Calculated properties

- wurtzite-phase Al₀.₆₇Sc₀.₃₃N (0001) layer between two grounded Ti-terminated TiN (111) contacts, 8 cation planes thick, ordered alloy with zigzag chains of the rarer cation, rock-salt TiN strained to fit the film, abrupt single-domain model, with 1/3 N removed for each outermost cation at its top interface, at the bottom electrode: RPBE on r²SCAN+rVV10 geometries (remark: the same calculation in r2SCAN+rVV10 missed its lab check; the electrode is strained by up to 5.6%; includes any change in the interface's bonding) ferroelectric modulation of the electron barrier height (polarisation away from minus towards the electrode) -1.11 eV
- short-circuited metal-insulator-metal stack (metal: Pt(111), insulator: wurtzite ZnO(0001)), 8 cation planes in the film, lattice mismatch taken up by straining the fcc platinum, sharp-interface monodomain model: LDA on r²SCAN+rVV10 geometries (remark: the same calculation in r2SCAN+rVV10 missed its lab check; carriers spilled into the film in r2SCAN+rVV10, so barriers and fields reflect a pinned band edge, not the interface; includes any change in the interface's bonding) ferroelectric modulation of the electron barrier height (polarisation away from minus towards the electrode) -0.58 eV
- short-circuited SrRuO₃/PbTiO₃/SrRuO₃ (001) capacitor with a tetragonal P4mm film and SrO-terminated electrodes, t_FE = 21 cation layers, TiO₂-terminated, cubic perovskite SrRuO₃ strained to the FE lattice, sharp interfaces, single domain: r²SCAN+rVV10 (remark: this method missed its lab check; sensitive to spin; carriers spilled into the film in r2SCAN+rVV10, so barriers and fields reflect a pinned band edge, not the interface; includes any change in the interface's bonding) ferroelectric modulation of the electron barrier height (polarisation away from minus towards the electrode) 1.77 eV, Δφ_Bn on switching P from pointing toward the electrode to pointing away from it, scaled to the thick-film limit 3.21 eV, λ_eff of the electrode/film interface 0.155 Å
- a shorted capacitor of polar (Pca21) Hf0.5Zr0.5O2 (111) between Cr(111) electrodes, 6 cation planes thick, ordered alloy, bcc Cr strained to fit the film, abrupt single-domain model, polarization counted from cubic fluorite: PBEsol with a finer k-mesh on r²SCAN+rVV10 geometries (remark: the same calculation in r2SCAN+rVV10 missed its lab check; the electrode is strained by up to 6.0%; sensitive to spin; includes any change in the interface's bonding) ferroelectric modulation of the electron barrier height (polarisation away from minus towards the electrode) -0.36 eV
- orthorhombic (Pca2_1) ZrO₂(001) ferroelectric capacitor with Hf-terminated HfN(111) electrodes at zero bias, 8-cation-layer film, NaCl-type HfN coherently strained to it, single domain, atomically abrupt interfaces, cubic fluorite as the polarization reference: RPBE on r²SCAN+rVV10 geometries (remark: the same calculation in r2SCAN+rVV10 missed its lab check; a band edge is near the Fermi level in r2SCAN+rVV10, so carriers may spill into the film; includes any change in the interface's bonding) ferroelectric modulation of the electron barrier height (polarisation away from minus towards the electrode) 0.64 eV
- metal-ferroelectric-metal stack of (001)-oriented P4mm PbZr₀.₅Ti₀.₅O₃ and Al(001) electrodes at zero bias, 17 cation planes thick, ending in PbO, ordered alloy, fcc Al strained to fit the film, abrupt single-domain model: LDA on r²SCAN+rVV10 geometries (remark: the same calculation in r2SCAN+rVV10 missed its lab check; an electrode reconstructed; a band edge may be pinned at the Fermi level; includes any change in the interface's bonding) ferroelectric modulation of the electron barrier height (polarisation away from minus towards the electrode) 0.60 eV
- short-circuited metal-insulator-metal stack (metal: Al(111), insulator: wurtzite AlN(0001)), 6 cation planes in the film, lattice mismatch taken up by straining the fcc aluminum, sharp-interface monodomain model: RPBE on r²SCAN+rVV10 geometries (remark: the same calculation in r2SCAN+rVV10 missed its lab check; the film is so thin that its interfaces distort its middle; an electrode reconstructed; includes any change in the interface's bonding) ferroelectric modulation of the electron barrier height (polarisation away from minus towards the electrode) -0.09 eV
- a shorted capacitor of wurtzite AlN (0001) between Mo-ended MoN(0001) electrodes, 8 cation planes thick, NiAs-type MoN strained to fit the film, abrupt single-domain model: TASK on r²SCAN+rVV10 geometries (remark: the same calculation in r2SCAN+rVV10 missed its lab check; includes any change in the interface's bonding) ferroelectric modulation of the electron barrier height (polarisation away from minus towards the electrode) -0.67 eV
- a shorted capacitor of wurtzite Al0.67Sc0.33N (0001) between Pt(111) electrodes, 8 cation planes thick, ordered alloy with zigzag chains of the rarer cation, fcc Pt strained to fit the film, abrupt single-domain model: LDA on r²SCAN+rVV10 geometries (remark: the same calculation in r2SCAN+rVV10 missed its lab check; includes any change in the interface's bonding) ferroelectric modulation of the electron barrier height (polarisation away from minus towards the electrode) -0.31 eV
- a shorted capacitor of polar (Pca21) Hf0.5Zr0.5O2 (001) between RuAl(110) electrodes, 8 cation planes thick, ordered alloy, CsCl-type RuAl strained to fit the film, abrupt single-domain model, polarization counted from cubic fluorite: TASK on r²SCAN+rVV10 geometries (remark: the same calculation in r2SCAN+rVV10 missed its lab check; includes any change in the interface's bonding) ferroelectric modulation of the electron barrier height (polarisation away from minus towards the electrode) 0.13 eV
- orthorhombic (Pca2_1) Hf₀.₅Zr₀.₅O₂(001) ferroelectric capacitor with Ti-terminated TiN(111) electrodes at zero bias, 8 cation planes thick, ordered alloy, at +2% biaxial strain, rock-salt TiN strained to fit the film, abrupt single-domain model, polarization counted from cubic fluorite: RPBE on r²SCAN+rVV10 geometries (remark: the same calculation in r2SCAN+rVV10 missed its lab check; a band edge is near the Fermi level in r2SCAN+rVV10, so carriers may spill into the film; includes any change in the interface's bonding) ferroelectric modulation of the electron barrier height (polarisation away from minus towards the electrode) 0.43 eV
- orthorhombic (Pca2_1) ZrO₂(001) ferroelectric capacitor with W-terminated WN(0001) electrodes at zero bias, t_FE = 8 cation layers, WN (NiAs type) strained to the FE, abrupt interfaces, single domain, P referenced to Fm-3m fluorite: PBEsol on r²SCAN+rVV10 geometries (remark: the same calculation in r2SCAN+rVV10 missed its lab check; the electrode is strained by up to 6.8%; includes any change in the interface's bonding) ferroelectric modulation of the electron barrier height (polarisation away from minus towards the electrode) 0.03 eV
- a shorted capacitor of tetragonal (P4mm) PbTiO3 (001) between Pt(001) electrodes, 17 cation planes thick, ending in TiO2, fcc Pt strained to fit the film, abrupt single-domain model, with Nb in place of all the outermost cations at its top interface, at the top electrode: PBEsol on r²SCAN+rVV10 geometries (remark: the same calculation in r2SCAN+rVV10 missed its lab check; a band edge may be pinned at the Fermi level; includes any change in the interface's bonding) ferroelectric modulation of the electron barrier height (polarisation away from minus towards the electrode) -0.27 eV
- short-circuited ZrB₂(0001)/Al₀.₆₇Sc₀.₃₃N(0001)/ZrB₂(0001) capacitor with a wurtzite film and Zr-terminated electrodes, t = 8 cation layers, ordered zigzag chains of minority cations, ZrB₂ (AlB₂ type) strained to film, monodomain, abrupt interfaces: RPBE on r²SCAN+rVV10 geometries (remark: the same calculation in r2SCAN+rVV10 missed its lab check; carriers spilled into the film in r2SCAN+rVV10, so barriers and fields reflect a pinned band edge, not the interface; includes any change in the interface's bonding) ferroelectric modulation of the electron barrier height (polarisation away from minus towards the electrode) -1.40 eV
- short-circuited Mo(110)/Hf₀.₅Zr₀.₅O₂(001)/Mo(110) capacitor with a polar Pca2_1 film, 8 cation planes thick, ordered alloy, bcc Mo strained to fit the film, single domain, polarization counted from cubic fluorite, with Si in place of all the outermost cations at its top interface, at the top electrode: TASK on r²SCAN+rVV10 geometries (remark: the same calculation in r2SCAN+rVV10 missed its lab check; an interface reacted; includes any change in the interface's bonding) ferroelectric modulation of the electron barrier height (polarisation away from minus towards the electrode) 0.69 eV
- a shorted capacitor of wurtzite ZnO (0001) between N-ended TaN(111) electrodes, 8 cation planes thick, rock-salt TaN strained to fit the film, abrupt single-domain model: PBEsol on r²SCAN+rVV10 geometries (remark: the same calculation in r2SCAN+rVV10 missed its lab check; an electrode reconstructed; sensitive to the k-mesh; carriers spilled into the film in r2SCAN+rVV10, so barriers and fields reflect a pinned band edge, not the interface; includes any change in the interface's bonding) ferroelectric modulation of the electron barrier height (polarisation away from minus towards the electrode) -0.58 eV
- metal-ferroelectric-metal stack of (001)-oriented Pca2_1 ZrO₂ and Si-terminated CoSi₂(001) at zero bias, single-domain film of 8 cation layers, abrupt interfaces, fluorite CoSi₂ coherently strained to the film, cubic fluorite as the polarization reference: PBEsol with a finer k-mesh on r²SCAN+rVV10 geometries (remark: the same calculation in r2SCAN+rVV10 missed its lab check; includes any change in the interface's bonding) ferroelectric modulation of the electron barrier height (polarisation away from minus towards the electrode) 0.01 eV
- short-circuited Ag(111)/Hf₀.₅Zr₀.₅O₂(001)/Ag(111) capacitor with a polar Pca2_1 film, 8 cation layers thick, ordered alloy, fcc Ag strained to match the film, abrupt interfaces, single domain, polarization relative to cubic fluorite: LDA on r²SCAN+rVV10 geometries (remark: the same calculation in r2SCAN+rVV10 missed its lab check; includes any change in the interface's bonding) ferroelectric modulation of the electron barrier height (polarisation away from minus towards the electrode) -0.13 eV
- shorted capacitor of wurtzite Al0.67Sc0.33N (0001) on Ti-ended TiN(111) and under Ru(0001), 8 cation planes thick, ordered alloy with zigzag chains of the rarer cation, rock-salt TiN and hcp Ru strained to fit the film, abrupt single-domain model, at the bottom electrode: LDA on r²SCAN+rVV10 geometries (remark: the same calculation in r2SCAN+rVV10 missed its lab check; the bottom electrode is strained by up to 5.6%; includes any change in the interface's bonding) ferroelectric modulation of the electron barrier height (polarisation away from minus towards the electrode) -0.88 eV
- shorted capacitor of polar (Pca21) Hf0.5Zr0.5O2 (001) on Ti-ended TiN(111) and under W(110), 8 cation planes thick, ordered alloy, rock-salt TiN and bcc W strained to fit the film, abrupt single-domain model, polarization counted from cubic fluorite, at the bottom electrode: PBEsol on r²SCAN+rVV10 geometries (remark: the same calculation in r2SCAN+rVV10 missed its lab check; includes any change in the interface's bonding) ferroelectric modulation of the electron barrier height (polarisation away from minus towards the electrode) 0.52 eV
- short-circuited SrMoO₃/PbZr₀.₅Ti₀.₅O₃/SrMoO₃ (001) capacitor with a tetragonal P4mm film and SrO-terminated electrodes, 17 cation planes thick, ending in (Zr,Ti)O2, ordered alloy, cubic perovskite SrMoO3 strained to fit the film, abrupt single-domain model: PBEsol on r²SCAN+rVV10 geometries (remark: the same calculation in r2SCAN+rVV10 missed its lab check; carriers spilled into the film in r2SCAN+rVV10, so barriers and fields reflect a pinned band edge, not the interface; includes any change in the interface's bonding) ferroelectric modulation of the electron barrier height (polarisation away from minus towards the electrode) 1.57 eV
- short-circuited metal-insulator-metal stack (metal: W(110), insulator: wurtzite AlN(0001)), single-domain film of 8 cation layers, sharp interfaces, bcc W electrodes strained to the film lattice: r²SCAN+rVV10 (remark: this method missed its lab check; includes any change in the interface's bonding) ferroelectric modulation of the electron barrier height (polarisation away from minus towards the electrode) -0.86 eV, Δφ_Bn on switching P from pointing toward the electrode to pointing away from it, scaled to the thick-film limit -0.83 eV, λ_eff of the electrode/film interface -0.027 Å
- short-circuited Ru(0001)/Hf₀.₅Zr₀.₅O₂(111)/Ru(0001) capacitor with a polar Pca2_1 film, 6 cation planes thick, ordered alloy, hcp Ru strained to fit the film, abrupt single-domain model, polarization counted from cubic fluorite, with Al in place of all the outermost cations and 1/2 O removed for each outermost cation at its top interface, at the bottom electrode: PBEsol on r²SCAN+rVV10 geometries (remark: the same calculation in r2SCAN+rVV10 missed its lab check; includes any change in the interface's bonding) ferroelectric modulation of the electron barrier height (polarisation away from minus towards the electrode) -0.16 eV
- a shorted capacitor of polar (Pca21) ZrO2 (001) between N-ended MoN(0001) electrodes, 8 cation planes thick, NiAs-type MoN strained to fit the film, abrupt single-domain model, polarization counted from cubic fluorite: LDA on r²SCAN+rVV10 geometries (remark: the same calculation in r2SCAN+rVV10 missed its lab check; the electrode is strained by up to 7.6%; an electrode reconstructed; includes any change in the interface's bonding) ferroelectric modulation of the electron barrier height (polarisation away from minus towards the electrode) -1.35 eV
- short-circuited SrRuO₃/PbZr₀.₅Ti₀.₅O₃/SrRuO₃ (001) capacitor with a tetragonal P4mm film and RuO₂-terminated electrodes, 17 cation planes thick, ending in PbO, ordered alloy, cubic perovskite SrRuO3 strained to fit the film, abrupt single-domain model: LDA on r²SCAN+rVV10 geometries (remark: the same calculation in r2SCAN+rVV10 missed its lab check; sensitive to spin; includes any change in the interface's bonding) ferroelectric modulation of the electron barrier height (polarisation away from minus towards the electrode) 1.06 eV
- a shorted capacitor of polar (Pca21) HfO2 (111) between N-ended MoN(0001) electrodes, 6 cation planes thick, NiAs-type MoN strained to fit the film, abrupt single-domain model, polarization counted from cubic fluorite: TASK on r²SCAN+rVV10 geometries (remark: the same calculation in r2SCAN+rVV10 missed its lab check; the electrode is strained by up to 5.9%; an electrode reconstructed; includes any change in the interface's bonding) ferroelectric modulation of the electron barrier height (polarisation away from minus towards the electrode) 0.28 eV
- metal-ferroelectric-metal stack of (001)-oriented Pca2_1 Hf₀.₅Zr₀.₅O₂ and Co-terminated CoSi₂(001) at zero bias, ordered alloy slab spanning 8 cation planes, fluorite-phase CoSi₂ constrained to the film's in-plane lattice, one domain, abrupt interfaces, polarization defined against cubic fluorite: PBEsol with a finer k-mesh on r²SCAN+rVV10 geometries (remark: the same calculation in r2SCAN+rVV10 missed its lab check; the electrode is strained by up to 5.1%; includes any change in the interface's bonding) ferroelectric modulation of the electron barrier height (polarisation away from minus towards the electrode) -1.04 eV
- short-circuited Nb(110)/ZrO₂(001)/Nb(110) capacitor with a polar Pca2_1 film, 8-cation-plane slab, niobium in the bcc structure strained in plane to fit the ferroelectric, abrupt interfaces, no domain walls, polarization taken relative to the cubic CaF2-type phase: TASK on r²SCAN+rVV10 geometries (remark: the same calculation in r2SCAN+rVV10 missed its lab check; includes any change in the interface's bonding) ferroelectric modulation of the electron barrier height (polarisation away from minus towards the electrode) 0.36 eV
- a shorted capacitor of polar (Pca21) Hf0.5Zr0.5O2 (001) between SrO-ended SrVO3(001) electrodes, 8 cation planes thick, ordered alloy, cubic perovskite SrVO3 strained to fit the film, abrupt single-domain model, polarization counted from cubic fluorite: RPBE on r²SCAN+rVV10 geometries (remark: the same calculation in r2SCAN+rVV10 missed its lab check; the electrode is strained by up to 6.8%; sensitive to spin; includes any change in the interface's bonding) ferroelectric modulation of the electron barrier height (polarisation away from minus towards the electrode) -0.37 eV
- a shorted capacitor of tetragonal (P4mm) BaTiO3 (001) between RuO2-ended SrRuO3(001) electrodes, 17 cation planes thick, ending in BaO, cubic perovskite SrRuO3 strained to fit the film, abrupt single-domain model, with Pb in place of all the outermost cations at its top interface, at the top electrode: PBEsol with a finer k-mesh on r²SCAN+rVV10 geometries (remark: the same calculation in r2SCAN+rVV10 missed its lab check; sensitive to spin; a band edge may be pinned at the Fermi level; a band edge is near the Fermi level in r2SCAN+rVV10, so carriers may spill into the film; includes any change in the interface's bonding) ferroelectric modulation of the electron barrier height (polarisation away from minus towards the electrode) 0.53 eV
- a shorted capacitor of tetragonal (P4mm) PbZr0.5Ti0.5O3 (001) between Ag(001) electrodes, 17 cation planes thick, ending in PbO, ordered alloy, fcc Ag strained to fit the film, single domain: RPBE on r²SCAN+rVV10 geometries (remark: the same calculation in r2SCAN+rVV10 missed its lab check; an interface reacted; includes any change in the interface's bonding) ferroelectric modulation of the electron barrier height (polarisation away from minus towards the electrode) 0.36 eV
- metal-ferroelectric-metal stack of (001)-oriented Pca2_1 Hf₀.₅Zr₀.₅O₂ and Si-terminated MoSi₂(001) at zero bias, 8 cation planes thick, ordered alloy, tetragonal MoSi2 strained to fit the film, abrupt single-domain model, polarization counted from cubic fluorite: TASK on r²SCAN+rVV10 geometries (remark: the same calculation in r2SCAN+rVV10 missed its lab check; includes any change in the interface's bonding) ferroelectric modulation of the electron barrier height (polarisation away from minus towards the electrode) -0.79 eV